Y₂ScAlO₆ in I4/m by DFT (PBE) -> electron effective mass m* 0.81 m_0
HfSiO₄ in P2 by DFT (PBE) -> electron effective mass m* 0.59 m_0